DFT results

Q: What does r²SCAN give for Mg2Pt2Si3 in C2/m?
A: The mean Pt-site bond distance (CN = 10) is 2.677 Å.